{"formula": "Cu3Si3B2", "sg": "P1", "xc": "DFT (r2SCAN)", "net spin moment [Bohr magnetons per atom]": 0.00}
{"formula": "orthorhombic ZrO(C2O4)", "sg": "Cccm, No. 66", "xc": "r²SCAN+rVV10", "ρ_calc [g/cm3]": 2.80, "ΔE vs. competing phases [meV/atom]": 107, "crystal binding energy relative to isolated atoms [eV/atom]": 6.55}
{"formula": "monoclinic Ag4WO5", "sg": "C2/m, No. 12", "xc": "hybrid DFT (HSE06)", "ΔHf [eV/atom]": -0.85}
{"formula": "trigonal LiScZr5S8", "sg": "P3_1, No. 144", "xc": "DFT (r2SCAN)", "ΔHf [eV/atom]": -1.89}
{"formula": "triclinic V3NiSb5", "sg": "P-1, No. 2", "xc": "r²SCAN+rVV10", "highest magnetic moment on any atom [μ_B]": 2.10, "magnetization [T]": 0.00, "absolute spin polarisation at the Fermi level [%]": 0.00}
{"formula": "Mn18Be8AlSi27", "sg": "P4mm", "case": "(001) surface, no spin", "xc": "DFT (r2SCAN)", "surface formation energy [J/m^2]": 2.54}
{"formula": "triclinic NiSi2O5", "sg": "P-1, No. 2", "xc": "r²SCAN+U", "ΔHf [eV/atom]": -2.50}
{"formula": "orthorhombic Ni3IrO5", "sg": "Cmcm, No. 63", "xc": "r²SCAN+U", "remark": "the magnetic order is undecided", "highest magnetic moment on any atom [μ_B]": 1.59, "magnetization [T]": 0.00, "absolute spin polarisation at the Fermi level [%]": 0.00, "energy of the lowest non-ferromagnetic order relative to the ferromagnetic state [meV per magnetic atom]": -1}
{"formula": "triclinic PtIn2GeS5", "sg": "P-1, No. 2", "xc": "r²SCAN+rVV10", "ΔHf [eV/atom]": -0.65}
{"formula": "monoclinic Ba3Mn3O7", "sg": "Cc, No. 9", "xc": "hybrid DFT (HSE06)", "volume [Å3/atom]": 15.6}
{"formula": "tetragonal GaTaO4", "sg": "I4_1/a, No. 88", "xc": "DFT (r2SCAN)", "ΔE vs. competing phases [meV/atom]": 30}
{"formula": "trigonal Cu3ZnTe4", "sg": "P3m1, No. 156", "xc": "r²SCAN+rVV10", "volume [Å3/atom]": 25.3}